SevenNet-0 (machine-learned potential) run on Au2Al2SeTe3 (space group C2) finished: lowest optical phonon at the zone centre (negative if imaginary) = 13.07 cm⁻¹